Simulation summary

compound	space group	case	theory	remark	result
magnesium oxide (MgO)	-	nitrogen atom occupying an oxygen lattice site (N(O)), net magnetization 0 μB (q = +3), 1 μB (q = +2)	HISS + one-dimensional multiphonon theory with HSE06 coupling	it has rearranged away from the named sites; a lower electronic state was found; one charge is never the lowest (negative U); the carrier changes its orbital on the way; one vibration describes it poorly; from an extrapolated curve; other routes probably dominate; such values missed their lab check badly, and real capture can be far faster	direct nonradiative multiphonon electron capture cross section at T = 300 K, initial charge state +3 5.6e-15 cm²
hexagonal Al3Ir	P63/mmc, #194	rearranged defect that started as Cl on the Ir site	PBEsol + defect scattering theory	not checked against measurements; the lattice has imaginary phonons in one or more functionals; may not be converged with the cell's size; a host atom left its site as it relaxed; may depend on the cell's size	isotropic average of the dilute-limit defect resistivity per at.% 130 μΩ cm per at.%
bare NiSi (010) substrate (Pnma axes, b < a, c)	-	F atom (bonded to Si of the surface; one of 2 alike) of reacted SF4 (split into F2S (on Ni) and 2 × F (on Si)), areal coverage of 0.89 per square nanometer	r²SCAN on r²SCAN+rVV10 geometries	the thin slab distorts; the surface is metastable, as it has a lower form; other products may be lower	ground-state Bader charge of F -0.86 e; q_Bader(F) with the core hole (hole charge included) -0.07 e; adsorbate Bader electron gain in the core-hole state (overstates charge transfer) 0.30; difference between the highest and lowest initial-state F 1s shifts of like atoms 0.13 eV
Ge vacancy with added 3 H near the interface of pseudomorphic Si0.5Ge0.5 on Si(001)	-	depth in Si0.5Ge0.5 = 3.5 Å, relative to interface 1	HISS	one site in one model; one charge is only metastable; the same calculation in HSE06 missed its lab check	+1/0 trap level above the Si0.5Ge0.5 valence band edge -0.08 eV
vacancy-compensated Sr-doped Pca2₁ Hf0.5Zr0.5O2, Sr on 3.12% of cation sites and vacancies on 1.56% of O sites	-	(111) thin film, in-plane biaxial strain -1%, one Zr16Hf15SrO63 quasirandom supercell, homogeneous ferroelectric switching with the path passing through the tetragonal polymorph	r²SCAN+rVV10	this method missed its lab check; real films switch at far lower fields	intrinsic coercive field for forward switching, from the steepest slope of the energy path 11.0 MV/cm; intrinsic E_c from the steepest slope of the path (backward) 8.3 MV/cm
Se_N at an interfacial N dangling bond with Al2Ga back-bonds in SiO2 on the polar faces of Al0.25Ga0.75N	-	1.0 Å into the Al0.25Ga0.75N from its (000-1) nitrogen-face interface with SiO2 (interface 2)	r2SCAN	one site in one model; one charge is only metastable; the same calculation in HSE06 missed its lab check	+1/0 trap level above the Al0.25Ga0.75N valence band edge -0.02 eV
Sc at the Σ7 (321)[-111] symmetric tilt grain boundary in bcc Mo	-	substituting for Mo, 1.08 solute atoms per nm²	PBEsol + Landauer transport	the same calculation in r2SCAN missed its lab check on pure metals' clean boundaries; may not be converged	solute-induced increase in specific grain boundary resistance 0.084 fΩ m²; specific resistance 0.822 fΩ m²; average reflection probability R 50.3 %; Landauer conductance per unit area 0.6123 ×10¹⁵ S/m²
the reaction CH3CNCH2* → CH3C* + CH2N* on Al/Cu-terminated θ-CuAl2(101)	-	-	r²SCAN+rVV10//rev-vdW-DF2	the same calculation in rev-vdW-DF2 missed its lab check	forward barrier E_a,fwd, referenced to the adsorbed reactant 1.46 eV
OH-terminated α-cristobalite SiO2(101) with 4.9 single Si-OH groups per nm²	-	band of the torsion of OH bonded to Si (one mode per cell) at the reacting site after the step O-HfCl3* + glycol → O-HfCl2(OCH2CH2OH)* + HCl (earlier: HfCl4 binds at O-H and loses Cl as HCl), supercell cross-section 1.6 nm²	r²SCAN+rVV10	such values missed their lab check in r2SCAN+rVV10; the product may have lower forms	harmonic vibrational wavenumber ν̃ 848 1/cm; vibrational wavenumber in the harmonic approximation with hydrogen exchanged for deuterium 617 1/cm
hydroxylated anatase TiO2(001), OH_t density = 4.7 nm⁻² (t = terminal)	-	reaction OH* + NH3 → NH2* + H2O (surface group's replacement), periodic surface cell, 1.28 nm²	ωB97M-V//r²SCAN+rVV10	not checked against measurements; a barrierless path may exist; the barrier may be largely the molecule's release from another site	activation energy with respect to the adsorbed reactant 1.18 eV; transition-state energy relative to the separated reactants 0.34 eV; reverse activation energy from the adsorbed products 0.21 eV; E_a,overall incl. desorption (largest energy increase from any state to a later one) 1.57 eV
Cl-terminated Si0.5Ge0.5(100)-(2×1) (one Cl per dimer atom)	-	surface Si atom (bonded to 2 Ge, and to 2 O of the adsorbate; 1.2 Å below the adsorbate-free surface's top heavy atom) beside intact adsorbed RuO4, areal coverage of 0.82 per square nanometer	r²SCAN+rVV10	one random arrangement of the alloy; at best metastable, as a reacted form is lower; a bond of the surface opens	length of the shortest silicon–germanium bond 2.43 Å; longest Si-Ge bond distance 2.47 Å; shortest Si–O bond length to the adsorbate 1.68 Å; longest Si–O(ads) bond length 1.69 Å
reaction AlI* + H* → Al* + HI* on Al/Cu-terminated η2-CuAl(001) (axes b < c < a)	-	-	RPBE//rev-vdW-DF2	this method puts whole depositions too far uphill	ΔE_rxn (species adsorbed separately) 1.55 eV
the gas-phase silylation Ta(CH3O)5 + SiH4 → Ta(CH3O)4(SiH3) + CH3OH	-	-	ωB97X-D3(BJ)	-	ΔS_rxn at 298 K and 1 bar 25.8 J/(mol K); zero-point energy correction to the reaction enthalpy 7.4 kJ mol⁻¹
bare W(110) facet	-	reaction OH* → O* + H* (ligand's decomposition on a metal; following H2O → OH* + H), periodic surface cell, 1.13 nm²	r²SCAN+rVV10	-	ΔE_ZPE of activation -0.17 eV; zero-point vibrational energy (ZPVE) correction to the reaction energy -0.10 eV
a-Al2O3/a-InGaZnO4 stack	-	O atom (bonded to 3 Al at 1.75 to 2.02 Å; 2.8 Å from the defect's centre; 3.1 Å into the amorphous Al2O3 from the interface) at an O vacancy (charge 0; 2.0 Å into the amorphous Al2O3 from the interface) in a stack	PBEsol ΔSCF on HSE06 geometries	atoms' shifts narrowly missed their lab check; one small model of the interface; includes a wider rearrangement of the stack	final-state contribution to the O 1s core-level shift relative to the mean line inside defect-free amorphous Al2O3 -0.23 eV
beta-gallium oxide	C2/m, #12	complex of an iron atom occupying a gallium lattice site and a zinc atom occupying a gallium lattice site (Fe(Ga)–Zn(Ga)), charge 0, spin 2, on the Ga site with 4 O at a mean 1.84 Å and the Ga site with 6 O at a mean 2.00 Å, about C1 symmetry, nucleus: Zn with 4 O at 1.90 to 2.03 Å, part of the defect, 3.37 Å from the atom with the most spin	DD-PBE0 on HSE06 geometries	the isotropic part lacks core polarization	a_iso(⁶⁷Zn) 1.60 MHz; axial component (A∥ − A_iso)/2 of the ⁶⁷Zn hyperfine tensor 0.24 MHz
amorphous SiCN:H with a hydrogen content of 21 at.% (simulation cell Si46N32C26H28)	-	reaction Si-C + H2 → Si-H + H-C of one molecule with one Si-C bond, at one 2.03 Å bond picked for a low transition state, with the attacked Si bonded to 2 N and 2 C, and the leaving C to 4 Si at angles of 112°, 121° and 131° to the bond, at the transition state	r²SCAN+rVV10	the glass is a bond-switching model; other bonds change too	partial-Hessian imaginary frequency (remaining host atoms fixed) 1260 1/cm; Si···C separation of the attacked centre and the leaving atom 2.35 Å; d(Si–H) between the attacked atom and the attacking atom from the molecule 1.74 Å; H···H distance (attacking atom of the molecule to transferred atom) 0.99 Å; C···H distance (leaving atom to transferred atom) 1.50 Å
cubic carbon (C)	Fd-3m, #227	substitutional niobium (Nb(C)), charge -1, spin 1, about Td symmetry, nucleus: C with 4 C at 1.49 to 1.56 Å, 2.59 Å from the atom with the most spin, mean of 12 alike	HSE06	-	smallest-magnitude principal value of the ¹³C hyperfine tensor 26.2 MHz; intermediate-magnitude principal value of the ¹³C hyperfine tensor 26.4 MHz; ¹³C hyperfine principal value A_zz (largest in magnitude) 29.9 MHz; core spin-polarisation contribution to the ¹³C Fermi contact term -0.29 MHz
corundum (alumina)	-	indium atom occupying an aluminum lattice site (In(Al)), ground-state configuration in each charge state	HSEsol	the supercell may bias an open shell's anisotropy; not checked against measurements	lowest principal value of the elastic dipole tensor for q = +1, E_F = E_VBM (positive = expansive) 14.6 eV; middle principal elastic dipole moment at charge +1, Fermi level at VBM (sign convention: positive expands the crystal) 17.5 eV; highest elastic dipole principal value for the defect with charge +1, Fermi level at the top of the valence band (expansion positive) 21.4 eV
NiSi2	Fm-3m	interstitial In	RPBE on r²SCAN geometries	not checked against measurements; it pushes an atom of Si off its site	E_sol(In) vs. bulk In 4.54 eV
cubic boron nitride (BN)	F-43m, #216	iron in an interstitial position (Fe(i)), 1 × 10²⁰ cm⁻³ defects in the -1 charge state, 1 unpaired electron each, excluding scattering by free carriers	PBEsol (partly with r²SCAN force constants) + T-matrix and Boltzmann transport	the same calculation in r2SCAN missed its lab check on dopants that give free carriers; the defect's scattering is probably a little low; leaves out scattering by the defect's spin or reorientation; from a small supercell, whose images affect the defect strongly; sensitive to a small gap between the defect's levels	avg. phonon-defect scattering rate (ΔIFC only, f = 3 THz) 1.9 ns⁻¹; avg. phonon-defect scattering rate (ΔIFC only, f = 4 THz) 9.2 ns⁻¹; avg. phonon-defect scattering rate (ΔIFC only, f = 6 THz) 310 ns⁻¹; avg. phonon-defect scattering rate (ΔIFC only, f = 8 THz) 240 ns⁻¹; avg. phonon-defect scattering rate (ΔIFC only, f = 12 THz) 220 ns⁻¹; avg. phonon-defect scattering rate (ΔIFC only, f = 16 THz) 210 ns⁻¹
non-crystalline In–Ga–Zn oxide with [In]:[Ga]:[Zn] = 1:4:1	-	O atom (of a hydroxyl; neighbours Zn at 2.01 Å (which has 4 O), Ga at 2.01 Å (5 O); H at 0.966 Å; 0.97 Å from the defect) at interstitial H (charge +1; as a hydroxyl; nearest metals Ga at 2.4 Å, Ga at 2.4 Å, Zn at 2.4 Å, Ga at 2.8 Å and Zn at 3.1 Å), 1 eV broadening, energies calibrated against the measured ZnO peak	r²SCAN with a full core hole	such values missed their lab check; a learned potential made the glass	O K-edge XANES onset energy at σ = 0.25 Mb 533.53 eV; centroid energy of the O K-edge absorption spectrum between 528 and 548 eV 539.52 eV; energy position of peak 1 of 3 in the O K-edge X-ray absorption near-edge structure 535.6 eV; hν at the 2nd of 3 O K-edge absorption maxima 538.9 eV; O K-edge photoabsorption peak location (no. 3 of 3) 543.0 eV
amorphous indium-gallium oxide (3:1 In:Ga)	-	O atom (bonded to 2 In and 1 Ga; to 3 In and 1 Ga without the defect; 3.95 Å from the defect) at interstitial H (charge -1; as a hydroxyl; nearest metals In at 2.5 Å, In at 2.6 Å, In at 2.8 Å, In at 3.0 Å and In at 3.3 Å)	LAK on r²SCAN geometries	such values missed their lab check; a learned potential made the glass; it may ionize in a larger cell; metals trap two of the electrons, and in HSE06 such forms are almost never as stable as charge +1	¹⁷O quadrupolar coupling constant C_Q 4.01 MHz
amorphous indium-zinc oxide (1:5 In:Zn)	-	random atom, no defects	HSE06 ΔSCF on r²SCAN geometries	not checked against measurements; a learned potential made the glass	O 1s BE shift vs. the defect-free film's O mean (average of 48 sites) -0.09 eV; O 1s core-level binding energy shift relative to the O average in the defect-free film (minimum over 48 sites) -0.66 eV; XPS binding-energy shift of O 1s from the oxygen average in the defect-free film (highest value among 48 sites) 0.68 eV; O 1s XPS BE shift variability between sites (1 SD, n = 48) 0.30 eV; ΔBE(O 1s) vs. the defect-free film's O mean, avg. of the 6 sites bonded to 2 In + 2 Zn -0.18 eV; ΔBE(O 1s) vs. the defect-free film's O mean, avg. of the 4 sites bonded to 1 In + 2 Zn -0.41 eV